Calculated properties

wurtzite AlN doped with B (25% of all cation sites), with the dopants filling adjacent c-planes in sequence, mechanically free, Al$_{36}$B$_{12}$N$_{48}$ cell, homogeneous polarity inversion along the layered hexagonal pathway / DFT (LDA) (remark: not checked against measurements) / polarisation switching barrier: 509.1 meV per formula unit / total energy change on polarization reversal with the dopant configuration frozen: -0.1 meV per formula unit
gas-phase dissociative electron attachment e⁻ + ZrCp(NH2) → Zr(NH2)⁻ + Cp / CCSD(T)//ωB97X-D3(BJ) (remark: not checked against measurements) / thermochemical reaction threshold ΔE(0 K): 4.05 eV
Gd-doped polar orthorhombic Hf$_{0.5}$Zr$_{0.5}$O$_{2}$ (Pca2₁) with Gd on 6.25% of cation sites and charge-compensating vacancies on 1.56% of O sites, one Hf$_{15}$Zr$_{15}$Gd$_{2}$O$_{63}$ quasi-random supercell as a single-domain (111) film, equibiaxial strain of -2%, Voigt axes set with 1 on the long axis and 3 on the polarization vector counted from the fluorite structure / r2SCAN+rVV10 (remark: not checked against measurements) / d33,f (clamped film, out-of-plane): -3.91 pm/V
Ga in place of one Mo atom 1.2 Å below the Si-terminated hexagonal MoSi2(10-11) surface, Ga relaxes off the site / BEEF-vdW on rescaled rev-vdW-DF2 geometries (remark: the same calculation in rev-vdW-DF2 missed its lab check on pure metals) / E$_{form}$(Ga_Mo) with respect to GaH$_{3}$(g) − 3/2 H$_{2}$(g) and solid Mo: 0.27 eV / energy of the impurity at this site relative to the same kind of site 4.6 Å deep (negative means more stable here): -2.36 eV
Al (Fm-3m), Rh_Al at the (111) CTB / r2SCAN (VASP) / Bader charge on Rh at the site closest to the fault plane: -2.8 e / d$_{min}$(Rh–Al) at the site closest to the fault plane: 2.760 Å / Rh off-site displacement (site nearest the fault plane): 0.00 Å / Bader charge of Rh far from the fault: -2.8 e / shortest Rh–Al bond length far from the fault: 2.752 Å / off-center displacement of Rh far from the fault: 0.00 Å
the gas-phase reaction CH3N(CH3)CHO → HN(CH3)2 + CO / ωB97M-V//PBE0-D3(BJ) (remark: this method missed its lab check on main-group barriers) / activation enthalpy ΔH‡ at 298 K, one step: 336.0 kJ mol⁻¹
O$_{2}$ on H-terminated Si$_{0.5}$Ge$_{0.5}$(100)-(2×1), with one H per dimer atom, 0.82 intact molecules per nm² / r2SCAN+rVV10 (remark: one random arrangement of the alloy; at best metastable, as a reacted form is lower in r2SCAN+rVV10; a bond of the surface opens) / shift in the local vacuum level above the surface upon adsorption: 0.25 eV / unsigned net spin moment of the adsorbate by Hirshfeld population analysis: 0.01 μB
amorphous Si2N2O with 1.7 NH2, 3.4 OH and 3.4 NH per nm², SiHCl3 adsorbed, 1.18 nm² cell, gas at 10 Pa / transition-state theory on HSE06-D3(BJ)//r2SCAN+rVV10 (remark: not checked against measurements; includes a surface proton's move; one patch of a glass that a learned potential made; the slab has a lower form) / log10 of the equilibrium fractional coverage of the molecular (non-dissociated) precursor state at 250 °C, ignoring its reactions: -8.5
(Li, Ga)-codoped w-ZnO with Li on 25% and Ga on 25% of cation sites, no applied stress, one SQS realization with cell contents Zn$_{24}$Li$_{12}$Ga$_{12}$O$_{48}$, uniformly poled (one domain) / r2SCAN+rVV10 / clamped-ion piezoelectric coefficient e33: -0.51 C/m² / ionic contribution to the piezoelectric coefficient e33: 1.82 C/m² / C33 (clamped-ion): 312 GPa
bare (110)-oriented molybdenum surface, C atom (bonded to 2 H, C and Ga) of intact adsorbed GaEt3, at a coverage of 0.89/nm² / PBEsol ΔSCF on r2SCAN+rVV10 geometries (remark: its lab check passed, but had no case like this; at best metastable, as a reacted form is lower) / C 1s core-electron binding energy (CEBE) from E$_{F}$ on a scale anchored to one measured line: 283.84 eV
Si-N bond scission by aqueous H$_{3}$PO$_{4}$ in Si(NHSiH$_{3}$)$_{2}$(NH$_{2}$)-NHSiH$_{3}$ (a model cluster for Si3N4), associative attack at 1 molar etchant, with 3 more water molecules included explicitly / ωB97M-V/SMD//B3LYP-D4 (remark: this method missed its lab check; ωB97M-V's Si-N barriers are far below those from measured etch rates) / free energy of activation ΔG$_{act}$ (25 °C, max. rise from reactants or any prior minimum): 29.9 kJ mol⁻¹ / log10 k (Eyring, per bond, k in s⁻¹, 25 °C, 1 M etchant): 7.6 / log_10 of the per-bond second-order Eyring rate constant (M⁻¹ s⁻¹) at 25 °C in the dilute limit: 9.4
the reaction SiIN(CH3)2* → SiN(CH3)2* + I* on Si-terminated HfSi(210) (axes b < c < a) / harmonic transition-state theory on r2SCAN+rVV10//rev-vdW-DF2 (remark: the same calculation in rev-vdW-DF2 missed its lab check on barriers; no saddle was found on the path) / log10 of the forward rate coefficient in s⁻¹ at 200 °C: 11.3 / log10 of the forward rate coefficient in s⁻¹ at 300 °C: 11.6 / log10 of the forward rate coefficient in s⁻¹ at 400 °C: 11.9 / log₁₀(k_−1/s⁻¹), reverse step, per site with θ = 1 for each reacting adsorbate, T = 300 °C: 10.1
a-InGaZnO$_{4}$, In atom (bonded to 5 O; 3.82 Å from the defect) at interstitial H (charge -1; as a hydroxyl; nearest metals Zn at 2.2 Å, Ga at 2.4 Å, Ga at 2.6 Å, In at 2.7 Å and Ga at 3.1 Å) / DFT (r2SCAN) (remark: not checked against measurements; a learned potential made the glass; the structure isn't a minimum in HSE06; metals trap two of the electrons, and in HSE06 such forms are almost never as stable as charge +1; includes a lasting rearrangement of the glass; without the cell's charged background, about 0.2 eV higher per unit of positive charge; with the core hole its sign may differ) / In 1s binding energy shift in the initial-state approximation, relative to the In mean in the pristine film: 0.03 eV / defect-induced initial-state shift in the In 1s binding energy of the same atom: -0.08 eV
clean (111)-oriented platinum surface, one impact of a neutral 6.8 eV Xe atom, 45° off-normal incidence, aimed along a line 0.97 Å from one top-layer Pt atom and 1.34 Å from another, substrate temperature 0 K, depths relative to the highest substrate atom, negative above it / r2SCAN molecular dynamics (remark: one trajectory, not a mean) / change in potential energy ΔU at t = 369.3 fs: 0.93 eV
EtCp overlayer on the (111) face of nickel, slab area 0.85 × 10⁻¹⁴ cm² per cell / optB88-vdW//rev-vdW-DF2 (remark: not checked against measurements; a forced packing, past saturation) / ΔE$_{f}$ per adsorbate at 4.7 nm^-2 vs. CH$_{4}$(g) and H$_{2}$(g), mean: 6.65 eV
Lu$_{3}$Cu$_{3}$Ga$_{8}$ (Immm), r²SCAN geometry, a < b < c setting / hybrid DFT (HSE06) / specific Sharvin conductance, (001) plane: 0.230 ×10¹⁵ S/m² / specific Sharvin conductance, (100) plane: 0.300 ×10¹⁵ S/m² / specific Sharvin conductance, (010) plane: 0.300 ×10¹⁵ S/m² / specific Sharvin conductance, (110) plane: 0.296 ×10¹⁵ S/m² / specific Sharvin conductance, (101) plane: 0.294 ×10¹⁵ S/m² / specific Sharvin conductance, (011) plane: 0.297 ×10¹⁵ S/m²
hydroxylated α-Al$_{2}$O$_{3}$(0001) with 15.3 bridging OH/nm², reaction O-AlMe(OiPr)* + O3 → O-Al(OiPr)(OOOMe)* (oxidant's insertion; following O-H* + AlMe2(OiPr) → O-AlMe(OiPr)* + CH4; the grafted Al is bonded to one O and one OH of the surface), slab model with a 1.37 nm² lateral cell / r2SCAN+rVV10 (remark: the saddle covers only a later part of the step; the saddle may be that of another motion) / transition-state interatomic distance of the Al–O bond made in the reaction: 1.81 Å / transition-state interatomic distance of the C–O bond made in the reaction: 2.86 Å / R(Al-C) in the transition-state geometry, bond broken: 3.63 Å / ν$_{i}$(TS), lower bound: 60 cm⁻¹
amorphous HfO2 with 6.7 OH per nm², (cyclopentadienyl)tris(dimethylamido)hafnium adsorbed on a full inhibitor layer of benzenethiol (bound by PhSH + OH* → C6H5S* + H2O; 4.2 per nm²), 1.19 nm² cell, gas at 10 Pa / transition-state theory on optB88-vdW//r2SCAN+rVV10 (remark: not checked against measurements; one patch of a glass that a learned potential made; with estimated vibrations) / log10 of the equilibrium fractional coverage of the molecular (non-dissociated) precursor state at 250 °C, ignoring its reactions: -5.9
overlayer of CH$_{3}$O on Al-terminated Al$_{3}$Ta(110), slab area 1.4 × 10⁻¹⁴ cm² per cell / RPBE//rev-vdW-DF2 (remark: not checked against measurements) / average formation energy per adsorbate at a coverage of 0.7 nm⁻², relative to gas-phase CH$_{4}$, H$_{2}$O and H$_{2}$: 0.20 eV / average formation energy per adsorbate at a coverage of 2.9 nm⁻², relative to gas-phase CH$_{4}$, H$_{2}$O and H$_{2}$: 0.23 eV / average formation energy per adsorbate at a coverage of 4.3 nm⁻², relative to gas-phase CH$_{4}$, H$_{2}$O and H$_{2}$: 0.30 eV / average formation energy per adsorbate at a coverage of 5.7 nm⁻², relative to gas-phase CH$_{4}$, H$_{2}$O and H$_{2}$: 0.39 eV / average formation energy per adsorbate at a coverage of 7.2 nm⁻², relative to gas-phase CH$_{4}$, H$_{2}$O and H$_{2}$: 0.49 eV / average formation energy per adsorbate at a coverage of 8.6 nm⁻², relative to gas-phase CH$_{4}$, H$_{2}$O and H$_{2}$: 0.65 eV
TiN(100) (clean surface), Cl atom (in Cl3Si; bonded to Si) of reacted SiCl4 (split into Cl3Si (on Ti) and Cl (on Ti)), at a coverage of 0.86/nm² / PBEsol ΔSCF on r2SCAN+rVV10 geometries (remark: its lab check passed, but had no case like this; other products may be lower; a charge-transfer final state, so the main line may lie higher) / Cl 2p3/2 core-electron binding energy (CEBE) from E$_{F}$ on a scale anchored to one measured line: 199.64 eV
hexafluoroacetylacetone (enol) adsorbed on bare Rh(111), 1.01 intact molecules per nm² / r2SCAN+rVV10 / shortest adsorbate–surface O–Rh distance: 2.05 Å / shortest adsorbate–surface C–Rh distance: 2.08 Å / maximum adsorption-induced C–O bond length change: 0.135 Å / largest change in C–C bond distance upon adsorption: 0.074 Å / maximum adsorption-induced C–F bond length change: 0.018 Å
amorphous In-Ga-O with In:Ga = 1:1, Ga atom (bonded to 5 O; to 6 O without the defect; 3.37 Å from the defect) at an O vacancy holding one H (charge -1; as H on metal; the missing O was bonded to 3 In and 1 Ga; nearest metals In at 2.0 Å, Ga at 2.1 Å, In at 2.2 Å, In at 2.4 Å and Ga at 3.2 Å) / DFT (r2SCAN) (remark: such values missed their lab check; a learned potential made the glass; it may ionize in a larger cell; metals trap two of the electrons, and in HSE06 such forms are almost never as stable as charge +1) / ⁷¹Ga quadrupolar coupling constant C_Q: 16.8 MHz / electric-field-gradient (EFG) asymmetry η: 0.80
gas-phase dissociation ZrF4(NCMe) → ZrF4 + MeCN, NCMe: acetonitrile / PBE0-D3(BJ)//ωB97X-D3(BJ) (remark: not checked against measurements) / BDE(0 K): 0.73 eV
reaction cyclo[C(CH2CH3)(SiH2)CHCHCHCH]* → (EtCp)* + SiH2* on Ni/Si-terminated NiSi(010) (axes b < a < c) / harmonic transition-state theory on optB88-vdW//rev-vdW-DF2 (remark: the same calculation in rev-vdW-DF2 missed its lab check on barriers) / log10 of the forward rate coefficient in s⁻¹ at 200 °C: 5.4 / log10 of the forward rate coefficient in s⁻¹ at 300 °C: 6.8 / log10 of the forward rate coefficient in s⁻¹ at 400 °C: 7.7 / log₁₀(k_−1/s⁻¹), reverse step, per site with θ = 1 for each reacting adsorbate, T = 300 °C: 2.5